Simulation summary

Calculations on LiSeAsS (Pm) with revPBE0 yield a calculated VBM–CBM gap of 1.03 eV.

Calculations on AlNi2Si2 (P-3m1, No. 164) with PBEsol+DMFT yield a calculated VBM–CBM gap of 0.00 eV.